## VTeSe, isolated sheet
vdW-DF results
maximum local spin moment: 0.984 μB

## Sb₂SeTe₂, isolated sheet
HSE06@PBE results
remark: doubtful
electron affinity: 4.33 eV